Simulation summary

Compound, Space group, Case, Theory, Remark, Result
As_2O≡Ga• near Al2O3 on cation-terminated In0.5Ga0.5As(001), -, "0.5 Å into the In0.5Ga0.5As from interface 1, the upper cation-terminated (001) face of In0.5Ga0.5As against Al2O3, total charge 0, reaction: Ga-H + H2O → Ga-OH + H2", HSE, one path at one site in one model; the products have a lower arrangement; not checked against measurements, final-state energy E_FS measured from the neutral passivated site and gas-phase H2O at infinite separation -0.07 eV
reaction Ir(C2H4)2(Cp)* → Ir(C2H4)2* + (Cp)* on Ir(211) precovered with 5.5 H per nm², -, 1.82 nm² cell, optB88-vdW//rev-vdW-DF2, "the same calculation in rev-vdW-DF2 missed its lab check on clean surfaces' barriers; the barrier may be far too high, as the path may not begin at the reactant's lowest pose", "apparent activation barrier, referenced to the gas-phase reactant -1.56 eV"
the aqueous equilibrium [Sb(OH)6]⁻ + C3H4O4 ⇌ [Sb(C3H2O4)(OH)4]⁻ + 2 H2O, -, "ligand, in any protonation state: malonate", ωB97M-V/SMD//B3LYP-D4 with no outer waters, "not checked against measurements, and ωB97M-V/SMD's mean absolute error on binding constants is 9.3 log units", log_10 K (25 °C) 5.8; standard-state reaction Gibbs free energy (25 °C) -33.3 kJ mol⁻¹
hexagonal NbN, No. 187, "interstitial chlorine (Cl_i) diffusion, at rest Cl takes a site of N and pushes that atom out, in the fastest direction, along [001]", r2SCAN+rVV10 + harmonic transition-state theory on rescaled r2SCAN geometries and vibrations, "not checked against measurements; the small cell strains the interstitial, raising its energy; the small cell strains the saddle, raising its energy; a lower path may have been missed; most of the impurity would be trapped at vacancies, so a measured diffusivity would be lower; reaching this path from the most stable site may cost more", base-10 logarithm of the diffusivity D (m²/s) at 100 °C -55.3; base-10 logarithm of the diffusivity D (m²/s) at 400 °C -33.6; base-10 logarithm of the diffusivity D (m²/s) at 800 °C -23.6; activation energy for diffusion from the Arrhenius slope at 400 °C 3.60 eV; log10 of the diffusion pre-exponential factor D_0 (m²/s) at 400 °C -6.7
the reaction SiH3N(CH3)2* → SiH2N(CH3)2* + H* on Si-terminated TaSi2(10-12) precovered with 7.9 Br per nm², -, 1.53 nm² cell, RPBE//rev-vdW-DF2, "the surface itself rearranges; an adsorbed state may be short-lived; it may split as it lands; the layer has a lower arrangement that the search missed; the layer rearranges into a higher form than its reference, and a lower one may exist; may include a further rebuilding of the surface; the reactant is unbound in this method, so this means little", activation barrier relative to the adsorbed reactant 2.24 eV
pristine W(110), -, "Cl atom (bonded to 3 W of the surface; one of 3 alike) of the adsorbed product of the step TiCl2* → TiCl* + Cl* (earlier: TiCl4 dissociates at its bond to Cl, then the fragment gives Cl to the face), coverage 0.88 per nm²", r2SCAN ΔSCF on r2SCAN+rVV10 geometries, "its lab check passed, but had no case like this; the product may have lower forms", "E_B(Cl 2p3/2) (E_F = 0, calibrated to one experimental line) 199.59 eV"
intermediate formed en route from Pt(CH3)2(CO)2 and Si2H6 to Pt(SiH3)(CH3)(CO)2 and SiH3CH3 in the gas phase, -, "singlet, whose only reacting bonds are the old Pt-C and the new Pt-Si", r2SCAN-D4//ωB97X-D3(BJ), not checked against measurements, enthalpy relative to the separated reactants at 298 K -9.6 kJ mol⁻¹
MoOCl4 adsorbed on Si-terminated Mo3Si(110) precovered with 7.4 Cl per nm², -, 1.35 nm² cell, rev-vdW-DF2, "this method missed its lab check on clean surfaces; the layer rearranges into a higher form than its reference, and a lower one may exist", adsorption energy E_ads (negative = bound) -1.12 eV
the second intermediate in the aqueous cleavage of the Si-O bond of SiF3-OSi(OH)3 (a cluster model of SiO2) by H3PO4, -, "1 further explicit water, etchant at 1 mol/L, associative path; at this point: adduct", ωB97M-V/SMD//B3LYP-D4, -, WBI of the Si–O bond to the leaving group 0.58; IAO atomic charge at the Si centre 1.96 e; q_IAO(leaving O) -1.04 e
amorphous 4:1:1 indium-gallium-zinc oxide, -, "O atom (bonded to 2 In and 1 Ga; 3.11 Å from the defect) at an O vacancy (charge +2; the missing O was bonded to 2 In and 1 Ga; nearest metals Ga at 2.2 Å, In at 2.3 Å, In at 2.4 Å, Zn at 3.0 Å and In at 3.0 Å)", LAK on r2SCAN geometries, such values missed their lab check; a learned potential made the glass; includes a lasting rearrangement of the glass, ¹⁷O quadrupole coupling constant (C_Q) 1.84 MHz
amorphous In-Zn-O with In:Zn = 5:1, -, "O atom (bonded to 2 In and 2 Zn at 1.97 to 2.27 Å), defect-free, quenched sample 3", LAK on r2SCAN geometries, such values missed their lab check; a learned potential made the glass, ¹⁷O quadrupole coupling constant (C_Q) -2.49 MHz
Si2N2O, Cmc21, "Ge on Si's site, net spin 0 μB at charge 0 and 1 μB at charge -1", HISS, one charge is never the lowest (negative U); this method missed its lab check, transition level ε(−/0) measured from the VBM 6.77 eV; transition level ε(−/0) measured down from the CBM 0.66 eV
4H-SiC, -, "titanium substituting for silicon adjacent to an oxygen interstitial, in its lowest form at each charge", DD-r2SCAN, not checked against measurements, "minimum principal component of the elastic dipole tensor for q = 0 (positive = expansive) 12.6 eV; P_2 (q = 0), elastic dipole tensor eigenvalue with P_1 ≤ P_2 ≤ P_3 (positive for expansion) 16.6 eV; largest principal value of the elastic dipole tensor in charge state 0 (positive for lattice expansion) 36.4 eV"
amorphous 3:2:1 indium-gallium-zinc oxide, -, "O atom (bonded to 2 Ga and 1 Zn; 3.99 Å from the defect) at interstitial H (charge -1; as a hydroxyl; nearest metals Zn at 2.4 Å, Zn at 2.6 Å, Ga at 2.7 Å, In at 2.7 Å and In at 3.0 Å)", r²SCAN, "such values missed their lab check; a learned potential made the glass; metals trap two of the electrons, and in HSE06 such forms are almost never as stable as charge +1; includes a lasting rearrangement of the glass", ¹⁷O quadrupole coupling constant (C_Q) 5.33 MHz; EFG asymmetry parameter η 0.58
an extra H atom in amorphous Ta75Si25, -, "in one cell, at the most stable site, with nearby atoms Ta 1.96, Ta 1.97, Ta 1.98, Ta 2.09 Å away", r²SCAN, a learned potential made the glass, ω_min of the three H vibrational modes in the frozen-host approximation 970 cm^-1; rigid-host ν_vib(H) for the middle of the three modes 1207 cm^-1; highest of the three H vibrational frequencies with host atoms fixed 1271 cm^-1
bixbyite In2O3, Ia-3, "Li on In's site, C2-symmetric In site, charge +1, 1 unpaired electron", GGA-PBEsol, -, smallest eigenvalue of the on-site force-constant matrix of Li 1.7 eV/Å²; intermediate principal on-site spring constant k_mid of lithium 3.2 eV/Å²; on-site spring constant k_max of lithium in the direction of greatest stiffness 4.3 eV/Å²
surface reaction RhCl(CO)2_ads → Rh(CO)2_ads + Cl_ads on Rh(211) with 7.5 × 10¹⁴ cm⁻² of preadsorbed CH3, -, 1.07 nm² cell, harmonic transition-state theory on r2SCAN+rVV10//rev-vdW-DF2, "the same calculation in rev-vdW-DF2 missed its lab check on clean surfaces' barriers; the barrier may be too high, as the path starts above the reactants' lowest state; the saddle has no imaginary mode on a rigid slab; the slab's lower magnetic state isn't used; may be too fast, as any rise to the separated fragments isn't counted", decadic logarithm of the reactive sticking coefficient at 300 °C in the absence of blocking by the layer 0.0
"Cl atom transfer from adsorbed AlH2Cl to the Al-terminated NiAl(100) surface, leaving AlH2*", -, -, harmonic transition-state theory on r2SCAN+rVV10//rev-vdW-DF2, the same calculation in rev-vdW-DF2 missed its lab check on barriers; an earlier saddle may be higher, "200 °C forward rate constant, log10(k/s⁻¹) 9.2; 300 °C forward rate constant, log10(k/s⁻¹) 9.7; 400 °C forward rate constant, log10(k/s⁻¹) 10.0; log10 of the reverse rate constant in s⁻¹ at 300 °C, per site at unit coverages 8.0; base-10 logarithm of the reactive sticking coefficient at 300 °C 0.0"
dication [Ce(NCS)(H2O)7]²⁺ in water, -, "dodecahedral, doublet, ligand bound by 1 N; ligand, in any protonation state: thiocyanate", B3LYP-D4/C-PCM with no outer waters, -, O–H bond length for the most positively charged H 0.971 Å; ZPVE 457.7 kJ mol⁻¹; CN of Ce 8
gaseous PCl2, -, name: phosphorus dichloride, binary-encounter-Bethe (BEB) theory on G0W0 levels//ωB97X-D3(BJ), not checked against measurements, total ionization cross section at an incident electron energy of 10 eV 0.113 Å²; total ionization cross section at an incident electron energy of 12 eV 0.384 Å²; total ionization cross section at an incident electron energy of 15 eV 1.70 Å²; total ionization cross section at an incident electron energy of 20 eV 4.29 Å²; total ionization cross section at an incident electron energy of 30 eV 7.65 Å²; total ionization cross section at an incident electron energy of 50 eV 10.1 Å²
HfO2, Pca21, "Mg on Hf's site next to Mg on Hf's site, charge -1, spin 1/2, about C1 symmetry, nucleus: O with 1 O at 1.33 Å, 2 Mg at 2.25 to 2.30 Å and 1 Hf at 2.50 Å, 1.33 Å from the atom with the most spin", r2SCAN on HSE06 geometries, this charge is never the stable one; the electron may be partly the host's own, ∫(ρ↑ − ρ↓) dV over the atom's Voronoi cell 0.395 electrons
α-cristobalite SiO2(101) with 4.9 single silanols per nm², -, "band of the bend of CH bonded to two C and Hf (mixed with the C-C stretch of CH bonded to two C and Hf; the highest in wavenumber of 5 such; 2 modes per cell) at the reacting site before the step O-Hf(C5H5)(OH)2* + H2O → O-Hf(OH)3* + CpH (earlier: HfCp(NMe2)3 binds at O-H and loses NMe2 as HNMe2, then H2O replaces the grafted group's NMe2 with OH, releasing HNMe2 (twice)), 1.6 nm² cell", GGA-PBEsol, such values missed their lab check in r2SCAN+rVV10, harmonic vibrational frequency (intensity-weighted average) 1424 cm^-1
gaseous ZrCl3(dmp), -, name: trichloro(3-dimethylaminopropyl)zirconium, G0W0@ωB97X-D3(BJ)//ωB97X-D3(BJ), not checked against measurements, "binding energy of occupied level 1 counted down from the HOMO, degenerate levels counted once 9.4 eV; binding energy of occupied level 2 counted down from the HOMO, degenerate levels counted once 10.8 eV; binding energy of occupied level 3 counted down from the HOMO, degenerate levels counted once 11.2 eV; binding energy of occupied level 4 counted down from the HOMO, degenerate levels counted once 11.4 eV; binding energy of occupied level 5 counted down from the HOMO, degenerate levels counted once 11.8 eV; binding energy of occupied level 6 counted down from the HOMO, degenerate levels counted once 12.0 eV"
a-InGaZnO4 (cooling rate 3 K/ps), -, "O atom (bonded to 1 In and 3 Zn; 2.92 Å from the defect) at an O vacancy with one H 2.9 Å away (charge -1; as H on metal; the missing O was bonded to 3 In; the metals nearest to the vacant site are In at 1.9 Å, In at 1.9 Å, In at 2.0 Å, Zn at 2.9 Å and Ga at 3.5 Å)", r²SCAN, "such values missed their lab check; a learned potential made the glass; metals trap two of the electrons, and in HSE06 such forms are almost never as stable as charge +1; includes a lasting rearrangement of the glass", ¹⁷O quadrupole coupling constant (C_Q) -2.31 MHz; EFG asymmetry parameter η 0.78
a single Zr adatom at a close-packed step of fcc Co(100), -, -, RPBE, -, d_NN(Co) at the step foot 2.53 Å; net Bader charge at the bottom of the step 1.13 e; absolute Hirshfeld spin moment at the foot of the step 0.78 μ_B
amorphous 5:1:6 indium-gallium-zinc oxide, -, "H atom (neighbours Ga at 1.62 Å (which has 3 O), In at 2.26 Å (4 O); nearest O at 2.62 and 2.67 Å) at an O vacancy holding one H (charge +1; as H on metal; the missing O was bonded to 3 In and 1 Ga; nearest metals Ga at 1.7 Å, In at 2.4 Å, In at 2.4 Å, In at 2.8 Å and Zn at 3.5 Å)", HSE06 on r2SCAN geometries, "such values missed their lab check, which had only other elements; a learned potential made the glass", C_Q (e²qQ/h) of ²H 0.072 MHz; EFG asymmetry parameter η 0.11
a free-standing (010) film of 6 cation layers cut from polar orthorhombic (Pca21) ZrO2, -, "polar axis c, 2×1 cell, bare, doped with 2 Al for Zr and 1 O vacancy per 54 Å² cell, dopants in the second cation layer", LDA on r2SCAN+rVV10 geometries, not checked against measurements, "solution energy relative to corundum and monoclinic ZrO2 0.725 eV per Al; vacuum-level step change ΔΔE_vac (doped minus undoped, dopant side minus opposite side) -0.42 eV"
oxygen vacancy in 1:3:6 amorphous In-Ga-Zn oxide (In:Ga:Zn cation ratio), -, 154-atom sample no. 3, HISS + transition-state theory with r2SCAN prefactors, a learned potential made the glass; not checked against measurements, "common logarithm of the defect's effective diffusion coefficient in cm² s⁻¹, 100 °C, E_F = E_C, trapping at charge 0 included -32.5; common logarithm of the defect's effective diffusion coefficient in cm² s⁻¹, 200 °C, E_F = E_C, trapping at charge 0 included -25.5; common logarithm of the defect's effective diffusion coefficient in cm² s⁻¹, 300 °C, E_F = E_C, trapping at charge 0 included -20.9"
diamond cubic Si, Fd-3m, "In on Si's site next to S on Si's site, net spin 0 μB at charge +1 and 1 μB at charge 0", r²SCAN, this method missed its lab check, transition level ε(0/+) measured from the VBM 0.62 eV; transition level ε(0/+) measured down from the CBM 0.15 eV
MgO, Fm-3m, "N on O's site next to a vacancy of Mg, charge -1, spin 1, about C2v symmetry", DD-PBE0 on HSE06 geometries, such values missed their lab check; not corrected for spin contamination; values under 150 MHz may be the supercell's, ZFS parameter D (spin-spin only) 43894 MHz; spin-spin ZFS parameter abs(E_SS) 125 MHz
WSi2, I4/mmm, "C trapped at a vacancy of W, C next to 5 Si, including the vacancy's formation, C taken from diamond, removed W referred to the pure element", r²SCAN, not checked against measurements; vacancy energies converge slowly with the cell's size in this crystal, solution energy without ZPE correction 6.01 eV
the aqueous cleavage of the Si-O bond of Si(OSiH3)(OH)F-OSiH3 (a cluster model of SiO2) by H3PO4 with H3O⁺, -, "3 further explicit waters, etchant at 1 mol/L, its parts already together, associative path", r2SCAN-D4/SMD//B3LYP-D4, this method missed its lab check; the change with temperature is unreliable, common logarithm of the transition-state theory (TST) rate per bond per second with 1 molar pre-associated etchant at 80 °C 1.2; common logarithm of the transition-state theory (TST) rate per bond per second with 1 molar pre-associated etchant at 160 °C 1.3